CuV2Te4 in Pm by DFT-r2SCAN → elastic tensor component C$_{11}$ 87.0 GPa, elastic tensor component C$_{12}$ 33.3 GPa, elastic tensor component C$_{13}$ 29.9 GPa, elastic tensor component C$_{22}$ 80.3 GPa, elastic tensor component C$_{23}$ 35.6 GPa, elastic tensor component C$_{33}$ 91.3 GPa
C2H5LiS in P21/c by r2SCAN+rVV10 → elastic tensor component C$_{46}$ -2.7 GPa